First-principles data

Calculations on Pb5SnS4Se2(10-10) (space group P-3m1) (10.9 Å thick film) with vdW-DF-cx yield an electron affinity of 4.11 eV.

With SG4, we obtain for Pt2Sn3(10-11) (space group R-3c) (8.3 Å thick film) (remark: doubtful: it includes the strain energy of another functional's geometry) a surface energy γ of 1.04 J m-2.